Simulation summary

Tm$_{4}$O$_{4}$(BO$_{3}$)Cl in P2$_{1}$/c, S dopant on a Cl site (SCl) / HSE06 (remark: further charges may be stable; 4f levels left out) / charge-state transition level (+3/+1) referenced to the VBM: 1.14 eV / charge-state transition level (+3/+1) under the CBM: 5.39 eV / charge-state transition level (+1/0) referenced to the VBM: 1.91 eV / charge-state transition level (+1/0) under the CBM: 4.62 eV / charge-state transition level (0/-1) referenced to the VBM: 2.04 eV / charge-state transition level (0/-1) under the CBM: 4.49 eV
SrCu$_{2}$O$_{2}$ in I4$_{1}$/amd, La dopant on a Sr site (LaSr) / HSE06 (remark: further charges may be stable) / charge-state transition level (+1/-1) referenced to the VBM: 3.16 eV / charge-state transition level (+1/-1) under the CBM: 0.03 eV
TiSnO$_{4}$ in I4$_{1}$md, H interstitial (H$_{\mathrm{i}}$) / r2SCAN with HSE06 band edges (remark: further charges may be stable) / charge-state transition level (+1/0) referenced to the VBM: 3.18 eV / charge-state transition level (+1/0) under the CBM: 0.26 eV
CdPdF$_{6}$ in R$\bar{3}$, antisite Pd on the Cd sublattice (PdCd) / HSE06 / charge-state transition level (+2/+1) referenced to the VBM: 0.34 eV / charge-state transition level (+2/+1) under the CBM: 3.74 eV / charge-state transition level (+1/0) referenced to the VBM: 1.48 eV / charge-state transition level (+1/0) under the CBM: 2.60 eV